α-cristobalite SiO<sub>2</sub>(101) with 4.9 Q³ silanols/nm², C atom (in C4H9AlO; bonded to 3 H and Al) of the adsorbed product of the step O-AlMe(OiPr)* + H → O-AlMe(OCMe2)* + H2 (earlier: AlMe2(OiPr) monomer binds at O-H and loses Me as CH4), surface coverage 0.61 nm⁻²; r2SCAN on r2SCAN+rVV10 geometries (remark: the product may have lower forms); ground-state Bader charge of C -0.75 e; C Bader charge (core-hole state, incl. hole charge) -1.38 e; change in adsorbate Bader electron population from the ground state to the core-hole state (overestimates electron transfer) 0.09
adsorbate-free Ru (0001) facet, C atom (bonded to 3 H and Ga, and to Ru of the surface; one of 3 alike) of intact adsorbed GaMe3, surface coverage 0.99 nm⁻²; r2SCAN on r2SCAN+rVV10 geometries (remark: at best metastable, as a reacted form is lower); ground-state Bader charge of C -0.41 e; C Bader charge (core-hole state, incl. hole charge) -1.22 e; change in adsorbate Bader electron population from the ground state to the core-hole state (overestimates electron transfer) 0.56
am-HfO<sub>2</sub> with a surface OH concentration of 6.7 per nm², C atom (bonded to 3 H and C) of intact adsorbed EtI, surface coverage 0.84 nm⁻²; r2SCAN on r2SCAN+rVV10 geometries (remark: one small patch, and a learned potential made the glass); ground-state Bader charge of C 0.04 e; C Bader charge (core-hole state, incl. hole charge) -1.09 e; change in adsorbate Bader electron population from the ground state to the core-hole state (overestimates electron transfer) 0.08
Mo(110) with half a monolayer of O adsorbed at three-fold hollows in a (2×1) pattern, C atom (in C6H6, which has no bond to the surface; bonded to H and 2 C; one of 6 alike) of reacted Mo(C6H6)2 (split into C6H6Mo (on Mo and O) and C6H6 (with no bond to the surface)), surface coverage 0.89 nm⁻²; r2SCAN on r2SCAN+rVV10 geometries (remark: other products may be lower); ground-state Bader charge of C -0.12 e; spread of the C 1s initial-state shifts across like atoms (highest minus lowest) 0.07 eV